Relaxed structures from a DFT study of these cases:
- an N dangling bond (backed by two Si) with added F near the interface of Si3N4 on the polar faces of Al0.25Ga0.75N
- an N dangling bond (backed by two Si) near the interface of Si3N4 on the polar faces of Al0.25Ga0.75N

They can include metastable forms and reference structures, such as a clean host or a free molecule. Learned potentials proposed many of the starting structures, and made any amorphous part.

A periodic cell (Al20FGa55H20N146Si50, charge -1, net moment 1 μB), relaxed in r2SCAN:
292
Lattice="11.4786 0 0 -0.4415 11.4701 0 -0.3003 -0.2072 23.7841" pbc="T T T"
H 7.279 10.448 0.046
N 0.023 6.629 0.534
N 10.077 1.242 0.712
N 9.153 4.398 0.687
N 3.797 2.726 0.826
N 0.74 3.509 0.834
N 6.063 5.042 0.769
N 4.279 11.085 0.78
N 8.278 7.377 0.921
N 5.212 8.055 0.912
N 2.087 8.912 0.852
N 10.515 9.708 0.86
N 1.597 0.434 0.996
N 6.917 2.025 0.979
N 3.077 5.813 0.964
N 7.43 10.45 1.044
Ga 8.696 2.49 1.306
Ga 10.115 7.868 1.322
Ga 3.328 0.908 1.438
Al 0.336 1.681 1.391
Ga 5.617 3.233 1.447
Ga 2.541 4.098 1.45
Ga 10.931 4.855 1.388
Ga 7.82 5.573 1.438
Al 4.742 6.282 1.449
Ga 1.762 7.056 1.375
Al 0.799 10.203 1.432
Al 9.203 11.002 1.399
Ga 6.492 0.295 1.469
Ga 6.961 8.65 1.532
Ga 3.869 9.342 1.499
N 0.334 1.766 3.315
N 8.753 2.537 3.333
N 10.941 4.849 3.311
N 10.082 7.845 3.294
N 0.833 10.08 3.345
N 9.194 10.93 3.306
N 6.494 0.204 3.419
N 3.469 0.965 3.394
N 5.608 3.353 3.406
N 2.545 4.065 3.408
N 7.8 5.557 3.371
N 4.801 6.344 3.376
N 1.711 7.12 3.378
N 6.922 8.621 3.45
N 3.869 9.329 3.428
Ga 1.659 0.455 3.921
Ga 6.958 2.031 3.932
Al 3.02 5.835 3.917
Ga 10.522 9.647 3.95
Ga 10.065 1.256 3.965
Ga 3.863 2.765 4.007
Ga 0.779 3.528 3.976
Ga 9.177 4.301 3.969
Al 6.063 5.077 3.988
Ga -0.057 6.61 3.987
Ga 8.308 7.351 3.969
Al 5.193 8.09 4.013
Al 2.112 8.861 4.002
Ga 7.423 10.435 3.997
Ga 4.311 11.151 4.05
N 1.676 0.463 5.904
N 10.079 1.233 5.923
N 6.96 1.965 5.921
N 0.757 3.553 5.936
N 9.237 4.316 5.923
N 6.091 5.057 5.874
N 2.982 5.849 5.851
N -0.047 6.562 5.946
N 8.319 7.369 5.913
N 5.174 8.137 5.897
N 2.148 8.855 5.906
N 10.522 9.652 5.902
N 7.4 10.458 5.949
N 3.869 2.756 5.95
N 4.344 11.133 6.004
Al 6.525 0.221 6.538
Ga 8.738 2.507 6.513
Ga 5.649 3.267 6.536
Ga 2.549 4.059 6.53
Al 10.967 4.809 6.531
Ga 7.858 5.569 6.504
Ga 4.755 6.329 6.52
Al 1.704 7.098 6.49
Ga 10.097 7.875 6.535
Ga 6.96 8.646 6.511
Al 3.876 9.37 6.53
Ga 9.195 10.919 6.55
Ga 3.432 0.968 6.574
Ga 0.368 1.743 6.564
Ga 0.817 10.15 6.555
N 6.524 0.217 8.444
N 10.984 4.794 8.427
N 7.816 5.559 8.44
N 1.717 7.097 8.382
N 3.913 9.33 8.419
N 3.411 1.004 8.538
N 0.41 1.703 8.539
N 8.746 2.507 8.461
N 5.618 3.29 8.498
N 2.601 4.011 8.492
N 4.817 6.32 8.481
N 10.098 7.911 8.479
N 6.936 8.625 8.456
N 0.839 10.193 8.531
N 9.203 10.915 8.504
Ga 9.19 4.316 9.028
Ga -0.046 6.605 9.028
Ga 8.307 7.362 9.02
Al 5.214 8.093 9.033
Ga 10.078 1.239 9.108
Ga 6.969 2.002 9.09
Al 3.889 2.76 9.106
Ga 0.834 3.519 9.137
Al 6.098 5.036 9.051
Ga 3.013 5.818 9.091
Ga 2.146 8.857 9.113
Ga 7.418 10.41 9.083
Ga 4.299 11.136 9.07
Al 1.709 0.455 9.176
Ga 10.551 9.694 9.192
N 6.128 5.002 10.944
N 8.344 7.381 10.927
N 5.212 8.089 10.918
N 3.9 2.764 11.004
N 9.192 4.316 10.951
N 2.965 5.842 11.037
N -0.016 6.642 10.95
N 7.43 10.411 11.044
N 4.259 11.048 11.01
N 1.684 0.454 11.102
N 10.065 1.297 11.053
N 7.035 1.98 11.06
N 0.817 3.495 11.137
N 2.182 8.802 11.077
N 10.558 9.754 11.211
Ga 10.965 4.867 11.524
Ga 6.464 0.167 11.586
Al 8.782 2.581 11.569
Ga 5.668 3.229 11.627
Ga 7.859 5.62 11.586
Ga 4.784 6.275 11.553
Ga 10.1 7.9 11.602
Ga 6.985 8.598 11.562
Al 3.929 9.267 11.609
Ga 3.474 0.968 11.715
Al 0.347 1.707 11.654
Al 1.671 7.069 11.673
Ga 2.606 4.059 11.783
Ga 9.13 11.025 11.754
Ga 0.947 10.112 11.866
H 0.216 1.514 13.23
H 3.729 1.125 13.289
N 6.104 0.004 13.417
N 8.937 2.948 13.373
N 10.799 5.196 13.45
N 5.022 6.113 13.446
N 6.994 8.284 13.448
N 8.082 5.77 13.501
N 1.406 7.141 13.544
N 10.004 7.812 13.493
N 2.972 4.281 13.649
N 4.074 8.687 13.552
N 5.592 3.14 13.716
N 9.031 -0.01 13.787
N 1.608 9.818 13.792
H 6.568 3.387 13.923
H -0.008 4.53 13.865
Si 9.153 4.562 13.933
Si 8.407 7.415 14.007
Si 5.505 7.619 14.041
H 4.269 9.621 13.951
Si -0.202 6.835 14.113
Si 4.576 4.657 14.2
H 0.472 2.657 14.277
Si 2.402 8.329 14.31
H 9.338 10.967 14.334
Si 5.62 1.339 14.444
Si 8.852 1.717 14.545
Si 6.969 11.177 14.478
N 0.578 3.39 14.991
N 7.278 1.38 15.134
Si 2.198 3.901 15.115
Si 0.93 10.593 15.081
N 1.559 0.797 15.332
N 10.701 10.631 15.471
N 9.216 4.308 15.599
N 10.125 1.832 15.717
N 3.4 2.739 15.69
N 8.479 7.854 15.711
N 4.678 0.459 15.759
N 5.704 7.656 15.75
N 6.605 10.174 15.783
N 4.74 4.84 15.926
N -0.363 6.787 15.86
Si 10.64 3.45 16.014
N 2.825 8.036 15.998
Si -0.076 0.795 16.075
Si 3.044 1.178 16.12
H 9.068 5.104 16.205
N 1.979 5.251 16.244
Si 7.051 8.588 16.296
Si 9.826 7.58 16.743
Si 4.387 7.929 16.746
N 1.3 10.013 16.723
Si 4.579 3.346 16.817
Si 5.287 10.863 16.78
H 6.46 2.052 16.907
Si 3.477 5.394 17.044
Si 0.524 5.748 16.999
Si -0.357 10.194 17.107
N -0.381 4.215 17.447
Si 2.519 9.161 17.445
N 4.254 9.576 17.374
N 5.732 2.362 17.555
H 6.838 6.033 17.66
N -0.129 0.315 17.777
N 2.607 1.359 17.76
N 10.322 8.913 17.772
N 9.42 6.428 17.931
N 4.081 6.701 17.946
N 6.862 0.115 18.031
N 3.546 4.005 18.035
N 7.091 8.767 18.006
H 2.052 0.626 18.175
H 8.736 2.167 18.357
N 0.624 6.745 18.434
Si 7.945 5.984 18.629
Si 7.393 10.361 18.742
N 9.628 2.213 18.84
Si 2.727 2.734 18.769
Si 10.071 3.884 18.879
Si 5.926 1.286 19.01
Si 10.383 0.718 19.183
N 8.376 4.434 19.195
Si 10.587 6.503 19.222
N 2.126 8.844 19.181
N 9.007 10.682 19.306
Si 10.13 9.303 19.483
Si 6.522 8.117 19.567
Si 4.293 6.276 19.675
N 5.023 -0.085 19.823
N 1.38 3.057 19.792
Si 1.62 7.266 19.79
N 3.887 2.269 19.926
N 10.955 4.96 19.913
N 5.438 4.908 20.017
N 2.586 5.867 20.125
N 7.512 6.844 20.079
N 4.914 7.921 20.12
N 6.428 2.495 20.2
N 9.91 7.77 20.161
N 6.681 9.734 20.187
N 2.192 0.314 20.326
Si 7.134 4.05 20.296
N -0.011 9.898 20.439
Si 1.735 10.066 20.424
Si 1.156 4.65 20.467
Si 3.813 0.726 20.646
Si 4.923 3.365 20.601
Si 4.804 9.724 20.665
N 11.044 0.998 20.779
Si 1.158 1.603 20.828
H -0.357 10.77 20.872
Si 8.713 7.314 21.313
N 0.71 7.351 21.408
H 0.168 8.215 21.377
N 3.155 9.869 21.529
Si 7.272 9.993 21.811
N 7.348 4.323 22.036
N 8.556 0.105 22.057
N 0.786 4.8 22.181
N 9.562 5.975 22.195
N 8.194 8.642 22.207
N 4.091 0.936 22.327
N 4.508 3.637 22.253
N 5.544 10.106 22.279
F 7.484 1.072 22.405
N 1.683 2.278 22.35
N 10.129 2.977 22.399
H 5.465 6.132 22.39
Si 10.032 1.12 22.459
Si -0.158 6.21 22.494
Si 8.965 4.34 22.692
Si 5.761 4.743 22.796
Si 4.065 10.823 22.813
Si 3.416 2.404 22.884
Si 0.364 3.3 22.882
H 1.86 8.692 23.615
H 10.161 9.523 23.619
H 7.928 7.343 23.691
H 4.942 7.91 23.676

A periodic cell (Al20FGa55H20N146Si50, net moment 2 μB), relaxed in r2SCAN:
292
Lattice="11.4786 0 0 -0.4415 11.4701 0 -0.3003 -0.2072 23.7841" pbc="T T T"
H 7.16 10.378 0.026
N 10.169 1.211 0.509
N 0.025 6.629 0.53
N 9.158 4.399 0.676
N 6.972 1.992 0.813
N 3.818 2.721 0.839
N 0.741 3.522 0.835
N 6.078 5.031 0.8
N 2.112 8.903 0.836
N 10.547 9.683 0.811
N 4.296 11.085 0.783
N 1.619 0.423 0.94
N 3.091 5.811 0.947
N 8.294 7.368 0.923
N 5.231 8.047 0.913
N 7.446 10.435 0.995
Ga 8.725 2.498 1.25
Ga 10.125 7.859 1.325
Al 9.231 10.967 1.304
Ga 6.519 0.293 1.444
Ga 3.345 0.898 1.434
Al 0.394 1.685 1.367
Ga 5.669 3.192 1.419
Ga 10.938 4.869 1.394
Ga 1.776 7.053 1.368
Al 0.824 10.192 1.408
Ga 2.567 4.103 1.458
Ga 7.832 5.576 1.451
Al 4.749 6.279 1.463
Ga 6.979 8.635 1.534
Ga 3.889 9.336 1.494
N 9.213 10.934 3.225
N 0.347 1.756 3.276
N 8.779 2.516 3.261
N 10.953 4.846 3.306
N 10.095 7.843 3.287
N 0.85 10.078 3.319
N 6.514 0.209 3.385
N 3.478 0.956 3.381
N 5.647 3.324 3.371
N 2.564 4.058 3.405
N 7.817 5.546 3.373
N 4.813 6.332 3.378
N 1.724 7.113 3.366
N 6.938 8.616 3.445
N 3.885 9.322 3.42
Ga 1.674 0.445 3.921
Ga 10.084 1.239 3.94
Ga 6.987 2.017 3.939
Al 3.03 5.831 3.926
Ga 10.536 9.649 3.925
Ga 3.888 2.754 3.993
Ga 0.794 3.521 3.967
Ga 9.193 4.286 3.955
Al 6.078 5.059 3.979
Ga -0.043 6.609 3.988
Ga 8.323 7.345 3.972
Al 5.207 8.082 4.013
Al 2.126 8.857 3.993
Ga 7.444 10.434 3.97
Ga 4.33 11.145 4.037
N 1.686 0.459 5.892
N 10.09 1.224 5.893
N 6.98 1.957 5.908
N 3.886 2.749 5.933
N 0.768 3.543 5.92
N 9.247 4.299 5.903
N 6.099 5.043 5.862
N 2.991 5.842 5.85
N -0.037 6.556 5.939
N 8.329 7.359 5.909
N 5.184 8.129 5.893
N 2.156 8.85 5.895
N 10.528 9.65 5.877
N 7.415 10.454 5.921
N 4.36 11.128 5.987
Al 6.54 0.211 6.532
Ga 8.756 2.497 6.514
Ga 5.661 3.258 6.536
Ga 2.562 4.05 6.526
Al 10.977 4.8 6.523
Ga 7.867 5.556 6.497
Ga 4.767 6.319 6.519
Al 1.715 7.093 6.492
Ga 10.107 7.872 6.528
Ga 6.97 8.642 6.504
Al 3.886 9.364 6.524
Ga 0.824 10.143 6.547
Ga 9.204 10.914 6.542
Ga 3.445 0.962 6.567
Ga 0.378 1.736 6.557
N 6.532 0.211 8.435
N 10.991 4.785 8.418
N 7.824 5.549 8.432
N 1.725 7.091 8.381
N 6.941 8.621 8.447
N 3.919 9.325 8.413
N 3.418 0.998 8.528
N 0.415 1.697 8.527
N 8.755 2.498 8.454
N 5.627 3.28 8.494
N 2.609 4.002 8.486
N 4.824 6.31 8.477
N 10.104 7.907 8.469
N 0.843 10.187 8.518
N 9.209 10.91 8.493
Ga 9.198 4.307 9.027
Ga -0.041 6.598 9.023
Ga 8.313 7.355 9.011
Al 5.218 8.085 9.029
Ga 10.086 1.231 9.11
Ga 6.978 1.994 9.09
Al 3.896 2.752 9.108
Ga 0.841 3.512 9.136
Al 6.104 5.028 9.052
Ga 3.019 5.809 9.094
Ga 2.151 8.854 9.11
Ga 7.424 10.404 9.083
Ga 4.306 11.13 9.067
Al 1.714 0.449 9.168
Ga 10.556 9.688 9.186
N 9.197 4.307 10.95
N 6.129 4.995 10.946
N -0.016 6.635 10.943
N 8.345 7.374 10.918
N 5.209 8.077 10.915
N 3.904 2.758 11.008
N 2.967 5.832 11.042
N 7.428 10.406 11.045
N 4.262 11.043 11.006
N 1.682 0.446 11.088
N 10.07 1.289 11.053
N 7.041 1.977 11.06
N 0.824 3.489 11.137
N 2.179 8.801 11.076
N 10.558 9.748 11.204
Ga 10.971 4.86 11.522
Ga 6.462 0.166 11.587
Al 8.788 2.573 11.575
Ga 5.671 3.222 11.63
Ga 7.863 5.614 11.58
Ga 4.785 6.263 11.563
Ga 10.1 7.894 11.594
Ga 6.983 8.588 11.556
Al 3.929 9.261 11.603
Ga 3.468 0.959 11.716
Al 0.353 1.7 11.656
Al 1.671 7.065 11.667
Ga 2.611 4.05 11.798
Ga 9.131 11.018 11.753
Ga 0.942 10.112 11.863
H 0.234 1.506 13.235
H 3.665 1.106 13.286
N 6.102 0.031 13.42
N 8.946 2.936 13.382
N 10.803 5.192 13.448
N 6.983 8.261 13.436
N 8.083 5.76 13.494
N 5.014 6.096 13.463
N 1.4 7.142 13.535
N 9.998 7.809 13.486
N 4.063 8.684 13.552
N 5.598 3.135 13.737
N 2.977 4.259 13.678
N 9.035 -0.016 13.794
N 1.575 9.825 13.81
H 6.574 3.39 13.933
H -0.001 4.53 13.866
Si 9.157 4.555 13.928
H 4.267 9.618 13.946
Si 8.4 7.407 13.996
Si 5.496 7.608 14.041
Si -0.205 6.835 14.103
Si 4.581 4.641 14.232
H 0.472 2.659 14.298
Si 2.382 8.336 14.304
H 9.333 10.959 14.346
Si 5.649 1.356 14.468
Si 6.968 11.171 14.472
Si 8.861 1.709 14.56
N 0.577 3.392 15.013
Si 2.199 3.893 15.142
Si 0.912 10.606 15.107
N 7.292 1.371 15.156
N 1.552 0.809 15.38
N 10.686 10.657 15.53
N 9.214 4.319 15.598
N 10.122 1.84 15.748
N 3.404 2.741 15.747
N 8.474 7.857 15.701
N 6.562 10.126 15.724
N 4.681 0.488 15.776
N 5.69 7.63 15.755
N -0.36 6.799 15.855
Si 10.629 3.46 16.024
N 4.753 4.814 15.974
N 2.794 8.033 15.99
Si -0.079 0.818 16.127
Si 3.045 1.177 16.153
H 9.072 5.128 16.188
N 1.98 5.241 16.276
Si 7.038 8.573 16.292
Si 9.827 7.601 16.726
Si 4.36 7.925 16.724
Si 5.262 10.828 16.738
N 1.294 10.027 16.75
Si 4.59 3.32 16.886
Si 0.517 5.763 17.003
H 6.575 2.167 17.053
Si 3.479 5.377 17.07
Si -0.355 10.213 17.153
Si 2.503 9.15 17.449
N 4.228 9.562 17.366
N 11.087 4.227 17.457
H 6.831 6.023 17.605
N 5.775 2.351 17.673
N 2.636 1.348 17.809
N 10.314 8.925 17.789
N 6.804 0.004 17.932
N -0.121 0.336 17.855
N 9.416 6.446 17.91
N 4.048 6.718 17.944
N 7.107 8.748 18.01
N 3.539 3.995 18.09
H 2.109 0.598 18.229
N 0.597 6.771 18.434
Si 7.941 5.993 18.57
Si 7.387 10.367 18.74
Si 2.652 2.739 18.802
Si 10.068 3.903 18.882
N 9.694 2.237 18.95
Si 6.173 1.161 19.112
H 8.717 2.201 19.205
N 8.341 4.452 19.197
Si 10.556 6.533 19.213
N 2.111 8.852 19.195
Si 10.391 0.7 19.268
N 9.018 10.668 19.363
Si 10.128 9.297 19.499
Si 6.505 8.12 19.56
Si 4.217 6.378 19.671
N 1.242 3.041 19.785
Si 1.573 7.287 19.8
N 5.039 -0.013 19.866
N 10.914 5.007 19.918
F 7.604 0.879 19.971
N 3.687 2.384 20.096
N 6.232 2.732 20.121
N 5.348 5.042 20.055
N 2.541 5.888 20.126
N 7.471 6.799 20.055
N 4.886 7.975 20.119
N 9.859 7.775 20.169
N 6.682 9.733 20.192
Si 7.034 4.283 20.297
N 2.174 0.326 20.364
Si 1.74 10.075 20.442
Si 1.089 4.658 20.456
N -0.008 9.882 20.461
Si 4.746 3.528 20.616
Si 3.802 0.794 20.66
Si 4.806 9.765 20.675
Si 1.143 1.609 20.893
N 11.02 0.937 20.988
H -0.377 10.703 20.967
Si 8.665 7.288 21.311
N 0.675 7.373 21.419
H 0.147 8.246 21.396
N 3.159 9.889 21.538
Si 7.271 9.974 21.824
N 7.314 4.347 22.038
N 8.713 -0.047 22.12
N 0.763 4.825 22.173
N 9.54 5.977 22.197
N 8.084 8.553 22.229
N 4.091 0.962 22.348
N 4.469 3.707 22.297
N 5.547 10.136 22.29
Si 9.865 1.2 22.409
N 1.665 2.305 22.389
N 10.106 3.005 22.385
H 5.471 6.169 22.444
Si -0.179 6.231 22.495
Si 8.948 4.369 22.687
Si 5.741 4.774 22.843
Si 4.063 10.843 22.818
Si 3.411 2.424 22.901
Si 0.363 3.345 22.892
H 1.89 8.678 23.599
H 10.206 9.464 23.57
H 7.932 7.353 23.693
H 4.959 7.894 23.676

A periodic cell (Al20FGa55H20N146Si50, charge -2, net moment 2 μB), relaxed in r2SCAN:
292
Lattice="11.4786 0 0 -0.4415 11.4701 0 -0.3003 -0.2072 23.7841" pbc="T T T"
H 6.895 10.293 0.072
N 10.153 1.313 0.469
N 0.04 6.629 0.522
N 9.169 4.398 0.674
N 10.562 9.656 0.726
N 6.963 1.981 0.832
N 3.828 2.717 0.837
N 6.087 5.024 0.769
N 2.102 8.904 0.842
Al 9.138 10.957 0.789
N 4.271 11.08 0.787
N 1.598 0.426 0.929
N 0.782 3.534 0.85
N 8.291 7.357 0.941
N 5.218 8.03 0.921
N 3.096 5.805 0.956
N 7.33 10.382 0.988
Al 0.362 1.69 1.347
Ga 8.722 2.498 1.253
Ga 10.123 7.857 1.321
Ga 3.322 0.899 1.434
Ga 5.675 3.193 1.418
Ga 10.947 4.861 1.392
Ga 7.839 5.561 1.445
Ga 1.779 7.048 1.374
Al 0.799 10.198 1.406
Ga 6.499 0.295 1.478
Ga 2.578 4.097 1.473
Al 4.757 6.263 1.457
Ga 3.88 9.327 1.501
Ga 6.966 8.602 1.575
N 9.188 10.921 3.136
N 0.336 1.758 3.263
N 8.768 2.521 3.262
N 10.953 4.845 3.308
N 10.094 7.84 3.281
N 0.838 10.078 3.312
N 6.498 0.211 3.408
N 3.467 0.956 3.381
N 5.639 3.329 3.375
N 2.564 4.057 3.419
N 7.812 5.539 3.373
N 4.812 6.327 3.381
N 1.725 7.112 3.371
N 3.876 9.319 3.426
N 6.926 8.602 3.474
Ga 1.655 0.447 3.91
Ga 10.061 1.194 3.882
Ga 6.985 2.02 3.939
Al 3.029 5.829 3.929
Ga 10.492 9.677 3.879
Ga 7.468 10.439 3.936
Ga 3.886 2.752 3.997
Ga 0.783 3.513 3.964
Ga 9.193 4.279 3.955
Al 6.077 5.059 3.983
Ga -0.048 6.611 3.983
Ga 8.324 7.338 3.971
Al 5.197 8.078 4.023
Al 2.111 8.86 3.991
Ga 4.318 11.143 4.043
N 1.682 0.462 5.886
N 10.083 1.222 5.869
N 6.974 1.962 5.913
N 3.884 2.75 5.941
N 0.763 3.544 5.923
N 9.245 4.302 5.909
N 6.096 5.046 5.87
N 2.988 5.845 5.856
N -0.038 6.556 5.939
N 8.325 7.357 5.912
N 5.173 8.131 5.903
N 2.151 8.853 5.896
N 10.521 9.653 5.859
N 7.408 10.456 5.913
N 4.351 11.129 5.995
Al 6.538 0.212 6.523
Ga 0.363 1.733 6.545
Ga 8.758 2.493 6.503
Ga 5.66 3.26 6.54
Ga 2.556 4.051 6.524
Al 10.973 4.804 6.521
Ga 7.868 5.558 6.501
Ga 4.764 6.322 6.523
Al 1.709 7.097 6.489
Ga 10.104 7.878 6.516
Ga 6.969 8.649 6.494
Al 3.877 9.367 6.527
Ga 0.81 10.147 6.535
Ga 9.199 10.917 6.526
Ga 3.436 0.963 6.567
N 6.527 0.218 8.434
N 10.986 4.793 8.422
N 7.819 5.554 8.441
N 1.721 7.099 8.383
N 6.938 8.627 8.448
N 3.915 9.332 8.42
N 3.415 1.006 8.535
N 0.411 1.701 8.528
N 8.752 2.504 8.455
N 5.622 3.289 8.503
N 2.605 4.01 8.491
N 4.821 6.32 8.486
N 10.099 7.908 8.463
N 0.843 10.197 8.517
N 9.206 10.917 8.488
Ga 9.194 4.311 9.029
Ga -0.047 6.607 9.023
Ga 8.31 7.363 9.01
Al 5.219 8.096 9.031
Ga 10.082 1.235 9.108
Ga 6.977 1.999 9.089
Al 3.891 2.76 9.106
Ga 0.834 3.516 9.13
Al 6.101 5.037 9.054
Ga 3.014 5.819 9.091
Ga 2.144 8.863 9.112
Ga 7.425 10.412 9.078
Ga 4.305 11.138 9.066
Al 1.71 0.458 9.168
Ga 10.554 9.691 9.178
N 8.342 7.383 10.926
N 5.212 8.095 10.922
N 3.902 2.771 11.009
N 9.191 4.317 10.96
N 6.126 5.011 10.95
N 2.964 5.848 11.044
N -0.016 6.645 10.951
N 7.431 10.418 11.047
N 4.262 11.055 11.014
N 1.69 0.464 11.103
N 10.068 1.302 11.059
N 7.038 1.985 11.069
N 0.819 3.5 11.138
N 2.183 8.81 11.086
N 10.565 9.753 11.201
Ga 10.967 4.871 11.523
Ga 6.468 0.17 11.593
Al 8.785 2.581 11.584
Ga 5.671 3.238 11.629
Ga 7.86 5.626 11.585
Ga 4.782 6.282 11.557
Ga 10.099 7.909 11.595
Ga 6.988 8.606 11.562
Al 3.928 9.274 11.607
Ga 3.479 0.976 11.711
Al 0.35 1.713 11.655
Al 1.669 7.078 11.676
Ga 2.602 4.064 11.783
Ga 9.142 11.022 11.757
Ga 0.938 10.122 11.868
H 0.236 1.547 13.238
H 3.774 1.152 13.302
N 6.094 0.009 13.428
N 8.935 2.953 13.396
N 10.793 5.21 13.456
N 8.075 5.781 13.509
N 5.007 6.124 13.46
N 9.993 7.824 13.496
N 6.983 8.292 13.455
N 1.398 7.157 13.552
N 4.062 8.7 13.565
N 5.574 3.156 13.724
N 2.956 4.286 13.661
N 9.008 0.019 13.837
N 1.586 9.834 13.831
H 6.548 3.396 13.943
H -0.014 4.544 13.871
Si 9.148 4.573 13.938
Si 8.398 7.427 14.011
Si 5.495 7.631 14.049
H 4.261 9.637 13.955
Si -0.212 6.851 14.114
Si 4.561 4.666 14.208
H 0.451 2.662 14.288
Si 2.388 8.348 14.323
Si 5.574 1.345 14.438
H 9.311 10.985 14.369
Si 6.948 11.203 14.503
Si 8.826 1.731 14.58
N 0.559 3.397 15.004
Si 2.179 3.908 15.122
Si 0.896 10.602 15.117
N 7.238 1.404 15.154
N 1.522 0.806 15.379
N 10.671 10.644 15.543
N 9.212 4.33 15.608
N 3.369 2.738 15.706
N 8.469 7.877 15.723
N 4.647 0.453 15.777
N 10.098 1.846 15.772
N 5.697 7.668 15.763
N 6.584 10.191 15.804
N 4.715 4.837 15.942
N -0.374 6.813 15.868
Si 10.627 3.465 16.029
N 2.813 8.05 16.014
Si -0.104 0.809 16.137
Si 3.019 1.177 16.146
H 9.072 5.134 16.205
N 1.96 5.264 16.253
Si 7.04 8.607 16.312
Si 4.545 3.343 16.83
Si 9.815 7.602 16.754
Si 4.376 7.935 16.754
N 1.285 10.023 16.76
Si 5.267 10.87 16.796
H 6.417 2.046 16.906
Si 0.507 5.769 17.007
Si 3.456 5.397 17.058
Si -0.363 10.205 17.167
N 4.246 9.579 17.398
N -0.388 4.227 17.462
Si 2.512 9.171 17.461
N 5.694 2.353 17.564
H 6.854 5.995 17.585
N 2.593 1.355 17.792
N 10.296 8.928 17.815
N -0.133 0.323 17.86
N 9.418 6.441 17.937
N 4.072 6.706 17.953
N 7.082 8.786 18.029
N 6.852 0.118 18.062
N 3.506 4.003 18.05
H 2.027 0.625 18.198
N 0.608 6.774 18.439
H 8.752 2.162 18.495
Si 7.935 5.953 18.582
Si 2.682 2.735 18.796
Si 7.376 10.37 18.786
N 9.669 2.218 18.929
Si 10.085 3.894 18.903
Si 5.91 1.29 19.017
N 8.372 4.414 19.176
Si 10.573 6.532 19.235
N 2.111 8.864 19.197
Si 10.38 0.709 19.276
N 8.984 10.7 19.374
Si 10.096 9.307 19.521
Si 6.523 8.115 19.585
Si 4.285 6.288 19.68
N 4.993 -0.07 19.832
N 1.316 3.047 19.817
Si 1.611 7.282 19.792
N 10.955 4.992 19.922
N 3.824 2.293 19.975
N 5.419 4.918 20.013
N 7.486 6.795 20.028
N 2.577 5.879 20.113
N 4.91 7.933 20.132
N 6.383 2.513 20.189
N 9.859 7.778 20.195
N 6.7 9.729 20.242
Si 7.127 4.055 20.296
N 2.144 0.327 20.373
Si 1.714 10.075 20.447
Si 1.148 4.668 20.474
N -0.036 9.898 20.469
Si 4.897 3.383 20.603
Si 3.78 0.739 20.664
Si 4.793 9.733 20.677
Si 1.124 1.618 20.911
N 10.989 0.976 20.957
H -0.396 10.732 20.962
Si 8.665 7.202 21.303
N 0.702 7.378 21.392
H 0.155 8.238 21.358
N 3.139 9.88 21.538
F 8.303 1.65 21.769
Si 7.259 9.859 21.916
N 7.375 4.354 22.022
N 0.857 4.861 22.185
N 9.592 5.963 22.184
N 4.083 0.939 22.338
N 4.524 3.647 22.263
N 7.971 8.377 22.259
N 5.521 10.109 22.295
Si 9.755 1.279 22.358
N 1.698 2.313 22.388
N 10.241 3.088 22.402
H 5.474 6.133 22.396
Si -0.135 6.233 22.495
N 8.508 10.939 22.528
Si 9.011 4.356 22.685
Si 5.786 4.747 22.8
Si 4.04 10.826 22.832
Si 3.437 2.417 22.901
Si 0.417 3.384 22.907
H 10.374 9.341 23.498
H 1.882 8.678 23.605
H 7.915 7.359 23.708
H 4.963 7.877 23.684
